Computed values

We ran Boltzmann equation in r²SCAN, with Al's mass set to 69.7 on CuAu-ordered Ga0.5Al0.5N in P-4m2 (temperature: 300, grain: 20, mass of: Al, mass: 69.7) and found that its κl,avg (T = 300 K, grain size 20 nm, BTE/r2SCAN, mass of one species altered) is 22.53 W m-1 K-1.
When tetragonal Mn3Al in I4/mmm is calculated with phonons alone in PBEsol, with the spins held in order, at 300 K (remark: relaxed again to a c axis 7% shorter than its try's), the intrinsic (phonon-limited) resistivity ρ at 300 K is 47.89 micro-ohm cm and the electronic mean free path ℓ (300 K, phonon scattering only) is 2.5 nm.
When hexagonal Sm12Ni27Sb20 in P-6 is calculated with r²SCAN+rVV10, the ρλ product is 30.0 10⁻¹⁶ Ω m², the product of bulk resistivity and mean free path along the most favourable axis is 13.4 10⁻¹⁶ Ω m², the ρλ along the worst axis is 78.3 10⁻¹⁶ Ω m², the spin polarization of the current (negative for minority spin) is 0.00 % and the plasma frequency anisotropy ωp,max/ωp,mid is 2.8.
We ran r²SCAN+U on Zn2BeFeSi2O8 in R3 and found that its atomic volume is 11.5 Å^3/atom.
We ran r²SCAN on trigonal ZnBeTe2 in P3m1 and found that its magnetization M is 0.00 μB per atom.
When the orthorhombic Co2Pt(101) surface in Immm is calculated with r²SCAN, the E_surf is 1.81 J m⁻².
When InGePS in P63mc is calculated with HSE, the smallest HSE06 direct gap between the first and second conduction bands near the band edge (up to 5 eV) is 0.00 eV and the limited conduction-band DOS effective mass from HSE06 is 0.73 mₑ.
When orthorhombic CoNiPtSi6 in Imm2 is calculated with r²SCAN, the calculated density is 6.48 g/cc, the decomposition energy (negative if stable) is 18 meV/atom, the E_coh is 5.20 eV atom⁻¹ and the total DOS at the Fermi energy is 0.13 per eV per atom.